Simulation summary

Task: estimate the WC result for a (010)-oriented surface of Y2Rh2Zn (C2/c) (film thickness 8.0 Å) (remark: doubtful: it includes the strain energy of another functional's geometry).
Answer: specific surface energy 1.72 J m⁻²